{"compound": "amorphous In-Ga mixed oxide with a molar In-to-Ga ratio of 1:1", "system": "hydroxyl's O at interstitial H (charge +1)", "method": "r2SCAN with a full core hole", "remark": "such values missed their lab check; a learned potential made the glass; some sites include a lasting rearrangement of the glass", "shift of the centroid of the O K-edge absorption (relative to the same atom without the defect, mean over the 3 sites where it's bonded to 3 In) [eV]": 0.93, "change in centroid energy of an atom's O K-edge absorption on introducing the defect, averaged over the 4 sites with a first coordination shell of 1 In and 1 Ga [eV]": 1.18}
{"compound": "LuZn2", "space_group": "Imma", "system": "r2SCAN structure, axes a < b < c", "method": "LAK", "specific Sharvin conductance, (111) plane [×10¹⁵ S/m²]": 0.555}
{"compound": "*AlH2F → *AlHF + *H on the Al/Ir-terminated IrAl(110) facet", "method": "optB88-vdW//rev-vdW-DF2", "remark": "the same calculation in rev-vdW-DF2 missed its lab check; a bond is so stretched that an adsorbate may be little more than its pieces", "ETS − EIS, with the adsorbed reactant as initial state [eV]": 0.12}
{"compound": "monoclinic scandium aluminum nitride ScAl7N8", "space_group": "#8", "system": "Ti_Al defect, an ordered alloy, on the 2a site with 4 N neighbours at a mean 1.91 Å", "method": "DD-RSH-CAM", "remark": "this method missed its lab check on levels", "ZPL (h⁺ capture at q = 0) [eV]": 3.78, "Franck–Condon shift for hole capture at charge 0 [eV]": 0.94, "mean phonon energy of the q → q + 1 hole-capture transition with q = 0 [meV]": 83, "lower bound on the electron–phonon coupling strength (Huang–Rhys S) for hole capture at defect charge 0": 11.4, "classical barrier ΔEb for non-radiative hole capture in the 0 charge state [eV]": 2.13, "peak emission energy Eem for hole capture at charge 0 (if radiative) [eV]": 2.83}
{"compound": "cubic zinc telluride (ZnTe)", "space_group": "#216", "system": "shear displacement of 1/2[1-10] across the (111) slip plane, in the shuffle set, with 2×10²⁰ free holes per cm³", "method": "HSE06 on r2SCAN geometries", "remark": "not checked against measurements", "γus (normal relaxation only) [mJ/m²]": 736}
{"compound": "the gas-phase dissociative electron attachment e⁻ + ZrCp(NMe2)2 → Zr(NMe2)2⁻ + Cp", "method": "PBE0-D3(BJ)//ωB97X-D3(BJ)", "remark": "not checked against measurements", "thermochemical threshold Eth(0 K) [eV]": 4.08}
{"compound": "pair of neutral Ru and Ba atoms in vacuum", "system": "lowest electronic state found", "method": "scalar-relativistic r2SCAN", "highest occupied one-electron energy level at an internuclear separation of 0.35 Å [eV]": -4.85, "highest occupied one-electron energy level at an internuclear separation of 0.4 Å [eV]": -4.77, "highest occupied one-electron energy level at an internuclear separation of 0.45 Å [eV]": -4.96, "highest occupied one-electron energy level at an internuclear separation of 0.5 Å [eV]": -3.26, "highest occupied one-electron energy level at an internuclear separation of 0.6 Å [eV]": -5.22, "highest occupied one-electron energy level at an internuclear separation of 0.7 Å [eV]": -3.33}
{"compound": "decomposition of surface-bound N2H4 to surface-bound NH2NH and H on Ru(0001) with 9.8 coadsorbed NH per nm²", "system": "1.02 nm² cell", "method": "r2SCAN+rVV10//rev-vdW-DF2", "remark": "the same calculation in rev-vdW-DF2 missed its lab check on clean surfaces' barriers; the layer rearranges into a higher form than its reference, and a lower one may exist", "ETS − EIS, with the adsorbed reactant as initial state [eV]": 1.23, "reverse activation barrier from the separately adsorbed products [eV]": 0.87, "transition-state energy referenced to the vapour-phase reactant [eV]": 0.25, "difference in gas-referenced transition-state energy between the covered and clean surfaces (covered − clean) [eV]": 1.24}
{"compound": "amorphous mixed oxide of indium, gallium and zinc in the atomic proportions 1:1:2", "system": "In atom (with a share of the trapped electrons; neighbours O at 2.07, 2.10 and 2.30 Å; nearest metal In at 2.78 Å; 3.05 Å from the defect) at an O vacancy holding one H (charge -1; as H on metal; the missing O was bonded to 3 In and 1 Zn; nearest metals Zn at 1.9 Å, In at 2.2 Å, In at 2.6 Å, In at 3.1 Å and Zn at 3.7 Å)", "method": "r2SCAN", "remark": "such values missed their lab check, which had only other elements; a learned potential made the glass; metals trap two of the electrons, and in HSE06 such forms are almost never as stable as charge +1; includes a lasting rearrangement of the glass", "¹¹⁵In NMR quadrupolar coupling parameter C_Q [MHz]": -459, "quadrupolar asymmetry parameter ηQ": 0.74}
{"compound": "cubic boron nitride (BN)", "space_group": "#216", "system": "Y_B defect, neutral, 1e20 defects/cm³", "method": "r2SCAN + T-matrix and Boltzmann transport", "remark": "this method missed its lab check", "lattice thermal conductivity reduction at 300 K [%]": 67, "defect contribution to the thermal resistivity at 300 K [m K/kW]": 2.5}
{"compound": "homogeneous gas reaction in which CuCl and Al(CH3)3 swap ligands to yield Cu(CH3) and Al(CH3)2Cl", "method": "PBE0-D3(BJ)//ωB97X-D3(BJ)", "remark": "not checked against measurements", "heat of reaction ΔH at 298 K [kJ/mol]": -31.8}
{"compound": "formation of W(O)2F(OH) and W(O)2(OH)2 from HF and W(O)2(OH)(OW(O)2(OH)) in an aqueous medium", "system": "undissociated molecules at 1 mol/L in pure water, no explicit solvent", "method": "ωB97M-V/SMD//B3LYP-D4", "remark": "checked against only a few measurements; the continuum hydrates HF too weakly", "Gibbs free energy of reaction at 25 °C [kJ/mol]": -12.1, "ΔrE (electronic) [kJ/mol]": -3.3}
{"compound": "the aqueous cleavage of the Si-O bond of Si(OSiH3)2(OH)-OH (a cluster model of SiO2) by HF with H3O⁺", "system": "3 further explicit waters, etchant at 1 mol/L, its parts already together, an alternative to the lowest path found, associative path", "method": "DLPNO-CCSD(T)/CBS//B3LYP-D4 plus ωB97M-V/SMD solvation", "remark": "this method missed its lab check", "Gibbs energy of activation at 25 °C taken as the largest increase from the reactants or any preceding minimum [kJ/mol]": 79.2}
{"compound": "the reaction Al(N(CH3)2)(Cp)* → Al(N(CH3)2)* + (Cp)* on Al-terminated γ-TiAl(110)", "method": "optB88-vdW//rev-vdW-DF2", "remark": "this method puts whole depositions too far uphill", "ΔE_rxn (species adsorbed separately) [eV]": 0.70}
{"compound": "monoclinic zirconium oxide", "space_group": "#14", "system": "N_O-V_O pair, in the lowest form on its migration path", "method": "PBEsol", "remark": "a rival form or path lies close; not checked against measurements", "lowest eigenvalue of the elastic dipole tensor in charge state -1, with the Fermi level at the VBM (positive for lattice expansion) [eV]": -0.8, "intermediate principal value of the elastic dipole tensor (positive = expansive) for charge state -1, Fermi level at the VBM [eV]": 0.2, "P1 in the -1 charge state for EF = Ev (elastic dipole principal values ordered P1 ≥ P2 ≥ P3, positive for dilatation of the crystal) [eV]": 5.5}
{"compound": "rhombohedral IGZO (ZnInGaO4)", "space_group": "#160", "system": "Ti_In defect, ordered model, charge +1, no free-carrier scattering, 1e20 defects/cm³", "method": "r2SCAN + T-matrix and Boltzmann transport", "remark": "this method missed its lab check on dopants that give free carriers; the defect's scattering is probably a little low; the change in the bonds probably reaches beyond the atoms calculated; the real, disordered material conducts heat much less well", "phonon thermal conductivity normal to the c-axis at 300 K [W/mK]": 24.1, "c-axis lattice thermal conductivity κL at 300 K [W/mK]": 18.3}
{"compound": "4H-carborundum", "system": "Ti_Si-V_C pair, on the hexagonal site of C and the quasi-cubic site of Si, net spin 0 μB at charge 0 and 1 μB at charge -1", "method": "HISS", "remark": "the spin is unsure; this method missed its lab check", "(0/-1) defect level above the top of the valence band [eV]": 2.15, "(0/-1) defect level below the bottom of the conduction band [eV]": 1.53}
{"compound": "the Σ9 (114)[1-10] symmetric tilt grain boundary in fcc Al", "method": "PBEsol", "remark": "the same calculation in r2SCAN missed its lab check", "grain boundary energy [J/m2]": 0.437}
{"compound": "rock-salt Al0.83Sc0.17N doped with 12.5 at.% In (cation basis)", "system": "stress-free, one quasi-random Al34Sc8In6N48 cell", "method": "r2SCAN+rVV10", "average Bader charge per Al atom [e]": 2.52, "average Bader charge per Sc atom [e]": 1.90, "average Bader charge per In atom [e]": 1.70, "average Bader charge per N atom [e]": -2.32}
{"compound": "CH3NCH2 adsorbed on the Hf/N-terminated HfN(100) surface", "method": "detailed balance with unit sticking on rev-vdW-DF2", "remark": "this method missed its lab check on binding energies; the program warned about an electronic state", "base-10 logarithm of the desorption rate constant in s⁻¹ at 200 °C": -3.6, "base-10 logarithm of the desorption rate constant in s⁻¹ at 300 °C": 0.0, "base-10 logarithm of the desorption rate constant in s⁻¹ at 400 °C": 2.5}
{"compound": "Mg2Ni3Si Laves phase", "system": "r2SCAN structure", "method": "LAK + Boltzmann transport with a constant mean free path", "remark": "not checked against measurements", "transverse Lorentz-force magnetoresistance Δρ/ρ (mean over three axes, B × MFP = 100 T nm) [%]": 1.8, "transverse Lorentz-force magnetoresistance Δρ/ρ (mean over three axes, B × MFP = 1000 T nm) [%]": 63, "orbital LMR at B × MFP = 100 T nm (mean of three axes) [%]": 1.0, "orbital LMR at B × MFP = 1000 T nm (mean of three axes) [%]": 33}
{"compound": "Al(CH3)3 adsorbed on the Al/Sc-terminated Al3Sc(111) surface", "method": "optB88-vdW//rev-vdW-DF2", "remark": "the same calculation in rev-vdW-DF2 missed its lab check", "E_ads (negative if bound) [eV]": -1.11, "E_form (ref. Al(s), CH4(g), H2(g)) [eV]": 0.71}
{"compound": "ligand-exchange intermediate for MoO2Br2(g) + AlH(CH3)2(g) → MoH(O)2Br(g) + Al(CH3)2Br(g)", "system": "singlet, with both the old and the new bonds", "method": "PW6B95-D3(BJ)//ωB97X-D3(BJ)", "remark": "not checked against measurements", "H − H(separated reactants) at 298 K [kJ/mol]": -101.3}
{"compound": "gaseous Si(nPr)(OMe)2⁺", "system": "singlet, cation of: dimethoxo(propyl)silicon", "method": "ωB97X-D3(BJ)", "zero-point energy EZP [eV]": 4.952}
{"compound": "low-cristobalite SiO2(101) carrying 4.9 single (non-geminal) silanols per nm²", "system": "reaction O-H* + SiMe3(NMe2) → O-SiMe3* + HNMe2 (SiMe3(NMe2) = (dimethylamino)trimethylsilane), 1.63 nm² cell, gas at 10 Pa", "method": "transition-state theory on ωB97M-V//r2SCAN+rVV10", "remark": "r2SCAN+rVV10 missed its lab check on sticking probabilities", "log10 of net reaction events per site per second at 150 °C, disregarding competing reactions": 1.3, "log10 of net reaction events per site per second at 250 °C, disregarding competing reactions": 0.5, "log10 of net reaction events per site per second at 350 °C, disregarding competing reactions": 0.1, "log10 of net reaction events per site per second at 450 °C, disregarding competing reactions": -0.3}
{"compound": "gas-phase reaction SiH2(NMe2)2 + HF → SiHF(NMe2)2 + H2", "method": "transition-state theory on ωB97M(2)//PBE0-D3(BJ)", "remark": "not checked against measurements; the barrier from the reactants' complex may be much higher", "log10 of the reaction frequency per molecule (s⁻¹) in 100 Pa of co-reactant at 200 °C": -9.1, "log10 of the reaction frequency per molecule (s⁻¹) in 100 Pa of co-reactant at 300 °C": -7.2, "log10 of the reaction frequency per molecule (s⁻¹) in 100 Pa of co-reactant at 400 °C": -5.8}
{"compound": "Cu2O(100) with 5.6 bridging OH per nm² (a model of copper's native oxide)", "system": "reaction O-H* + MoCl5 → O-MoCl4* + HCl at a full inhibitor layer of butylphosphonic acid (bound by BuPO3H2 + OH* → PC4H10O3* + H2O; 5.6 per nm²), less one molecule per cell,, 1.43 nm² cell", "method": "r2SCAN+rVV10", "remark": "not checked against measurements; a higher saddle may lie on the way; a surface atom is drawn up, over an unknown barrier; an unconfirmed saddle; its electronic state is in doubt; the adsorbed precursor is ionized, so this holds only at about one per cell; the reference layer relaxed to a lower form", "ETS − EIS, with the adsorbed state as initial state (IS) [eV]": 1.24}
{"compound": "the reaction MoOCl4* → MoOCl3* + Cl* on Mo(110) precovered with 7.1 CH3 per nm²", "system": "1.12 nm² cell", "method": "r2SCAN+rVV10//rev-vdW-DF2", "remark": "the same calculation in rev-vdW-DF2 missed its lab check on clean surfaces' barriers; the barrier may be too high, as the path starts above the reactants' lowest state; the layer rearranges into a higher form than its reference, and a lower one may exist", "transition-state energy referenced to the vapour-phase reactant [eV]": -2.90}
{"compound": "NiAl(110) + 4.3 O/nm² (adsorbed on the bare surface)", "system": "reaction O(g) → O(surface), 0.92 nm² cell", "method": "rev-vdW-DF2//r2SCAN+rVV10", "remark": "r2SCAN+rVV10 missed its lab check", "mean ΔE_rxn from zero up to this coverage [eV]": -6.60}
{"compound": "atomic Cl on mono-F-terminated Si(111)", "system": "coverage 0.87 per nm²", "method": "RPBE-D3//r2SCAN+rVV10", "remark": "not checked against measurements; an idealized termination; a bond of the surface opens", "adsorption energy E_ads (negative = exothermic) [eV]": -1.46, "adsorption energy with respect to 1/2 Cl2(g) [eV]": -0.17}
{"compound": "clean Si-Co-Si trilayer-terminated CoSi2(111)", "system": "C atom (in C3H9Si; bonded to 3 H and Si; one of 3 alike) of reacted SiHMe3 (split into C3H9Si (on Co) and H (on Co and Si)), coverage 0.91 per nm²", "method": "r2SCAN ΔSCF on r2SCAN+rVV10 geometries", "remark": "its lab check passed, but had no case like this; other products may be lower", "binding energy of the C 1s photoemission line (zero at the Fermi level, calibrated using one measured line) [eV]": 283.01}
{"compound": "amorphous mixed oxide of indium, gallium and zinc in the atomic proportions 1:2:1", "system": "In atom (bonded to 5 O at 2.06 to 2.25 Å), defect-free, quenched sample 3", "method": "r2SCAN", "remark": "such values missed their lab check, which had only other elements; a learned potential made the glass", "¹¹⁵In NMR quadrupolar coupling parameter C_Q [MHz]": -300, "quadrupolar asymmetry parameter ηQ": 0.24}